DFT results

[PBEsol+DMFT] IrCoCu2Al6 in P3m1, no. 156, sheared by +2.25% between the [0001] and [1-100] axes: largest lasting moment of a d shell in the paramagnet = 0.079 μB, largest instantaneous moment of a d shell = 1.303 μB, mass enhancement of the quasiparticles = 1.087
[PBEsol+DMFT] MnFe3B4 in Pmm2: largest lasting moment of a d shell in the paramagnet = 1.072 μB, largest instantaneous moment of a d shell = 2.132 μB, mass enhancement of the quasiparticles = 2.392
[PBEsol+DMFT] Ba3RuSb2O6 in P-3m1, no. 164: largest lasting moment of a d shell in the paramagnet = 0.045 μB, largest instantaneous moment of a d shell = 0.986 μB, mass enhancement of the quasiparticles = 1.030
[PBEsol+DMFT] NbSe2 in P63mc: largest lasting moment of a d shell in the paramagnet = 0.272 μB, largest instantaneous moment of a d shell = 1.715 μB, mass enhancement of the quasiparticles = 1.185
[PBEsol+DMFT] Ti2Co4CuRh in P4/mmm, no. 123: largest lasting moment of a d shell in the paramagnet = 0.343 μB, largest instantaneous moment of a d shell = 1.622 μB, mass enhancement of the quasiparticles = 1.556
[PBEsol+DMFT] Hf6NiGa2 in P-62m, no. 189, uniaxially strained by -1% along [0001]: largest lasting moment of a d shell in the paramagnet = 0.000 μB, largest instantaneous moment of a d shell = 1.066 μB, mass enhancement of the quasiparticles = 1.012
[PBEsol+DMFT] IrCo2Pt2 in P4/n, no. 85: largest lasting moment of a d shell in the paramagnet = 0.960 μB, largest instantaneous moment of a d shell = 1.706 μB, mass enhancement of the quasiparticles = 2.068
[PBEsol+DMFT] TaNbS2Te2 in P3m1, no. 156: largest lasting moment of a d shell in the paramagnet = 0.287 μB, largest instantaneous moment of a d shell = 1.723 μB, mass enhancement of the quasiparticles = 1.089
[PBEsol+DMFT] Fe2Si in P-62m, at 6 GPa: largest lasting moment of a d shell in the paramagnet = 0.992 μB, largest instantaneous moment of a d shell = 1.943 μB, mass enhancement of the quasiparticles = 2.150
[PBEsol+DMFT] Co2B3 in P63/mmc, no. 194: largest lasting moment of a d shell in the paramagnet = 0.088 μB, largest instantaneous moment of a d shell = 1.420 μB, mass enhancement of the quasiparticles = 1.214
[PBEsol+DMFT] VPt2Al4 in R-3m, no. 166 (remark: not the ground state): largest lasting moment of a d shell in the paramagnet = 2.475 μB, largest instantaneous moment of a d shell = 2.898 μB
[PBEsol+DMFT] pyrochlore Y2Mo2O7, under 10 GPa: largest lasting moment of a d shell in the paramagnet = 1.588 μB, largest instantaneous moment of a d shell = 2.110 μB, mass enhancement of the quasiparticles = 3.481
[PBEsol+DMFT] Mn3CrCoGe3 in P6322, no. 182: largest lasting moment of a d shell in the paramagnet = 2.835 μB, largest instantaneous moment of a d shell = 3.171 μB
[PBEsol+DMFT] Ca2Fe2N3 in C2/m, no. 12, -2.4% strain along [010], no Poisson relaxation: largest lasting moment of a d shell in the paramagnet = 0.924 μB, largest instantaneous moment of a d shell = 2.130 μB, mass enhancement of the quasiparticles = 1.998
[PBEsol+DMFT] TaCo2 in Fd-3m, no. 227: largest lasting moment of a d shell in the paramagnet = 0.229 μB, largest instantaneous moment of a d shell = 1.477 μB, mass enhancement of the quasiparticles = 1.367
[PBEsol+DMFT] Mg2Mn2S3Se in Cm, +3% uniaxial strain along [001]: largest lasting moment of a d shell in the paramagnet = 4.806 μB, largest instantaneous moment of a d shell = 4.826 μB
[PBEsol+DMFT] La4Ni8AgPdSb6 in I-42m, no. 121: largest lasting moment of a d shell in the paramagnet = 0.084 μB, largest instantaneous moment of a d shell = 0.965 μB, mass enhancement of the quasiparticles = 1.284
[PBEsol+DMFT] BaCuMnSe3 in P21/m, no. 11: largest lasting moment of a d shell in the paramagnet = 3.924 μB, largest instantaneous moment of a d shell = 4.043 μB
[PBEsol+DMFT] Cr3Ru7 in C2/m, no. 12: largest lasting moment of a d shell in the paramagnet = 0.736 μB, largest instantaneous moment of a d shell = 2.220 μB, mass enhancement of the quasiparticles = 1.407
[PBEsol+DMFT] Co5Al in P-62m, no. 189: largest lasting moment of a d shell in the paramagnet = 0.604 μB, largest instantaneous moment of a d shell = 1.534 μB, mass enhancement of the quasiparticles = 1.948
[PBEsol+DMFT] Y3Ni3Mg2N2 in R-3m, no. 166: largest lasting moment of a d shell in the paramagnet = 0.058 μB, largest instantaneous moment of a d shell = 0.995 μB, mass enhancement of the quasiparticles = 1.146
[PBEsol+DMFT] Co3PtNi4 in P4/mmm, no. 123: largest lasting moment of a d shell in the paramagnet = 1.317 μB, largest instantaneous moment of a d shell = 1.783 μB, mass enhancement of the quasiparticles = 2.972
[PBEsol+DMFT] Sc5Ir4Pd in P4/mmm, no. 123: largest lasting moment of a d shell in the paramagnet = 0.011 μB, largest instantaneous moment of a d shell = 0.728 μB, mass enhancement of the quasiparticles = 1.003
[PBEsol+DMFT] Cu3Ni3Sn2 in Pm, no. 6, (010) biaxial strain, ε = +1.2%: largest lasting moment of a d shell in the paramagnet = 0.071 μB, largest instantaneous moment of a d shell = 0.960 μB, mass enhancement of the quasiparticles = 1.288